r2SCAN predicts that the indium antimonide(110) surface in P4_2/mnm (8.4 Å film) has a surface energy of 0.86 J/m².

PBEsol predicts that InPtRh2 in I4/mmm (remark: without LO-TO splitting) has a highest zone-center phonon frequency of 221 cm⁻¹.

PBEsol+DMFT gives La3N6V2 in I4/mmm a largest lasting moment of a d shell in the paramagnet of 0.094 μB, a largest instantaneous moment of a d shell of 1.592 μB and a mass enhancement of the quasiparticles of 1.139.

PET-MAD-S 1.6 (machine-learned potential) gives a neutral phosphorus interstitial in Au4FrKP2 in I-4m2 (32-atom cell, from the pure elements) (remark: doubtful: it relaxed to a cell whose proportions differ from the given one's by over 8%) a formation energy of 1.56 eV.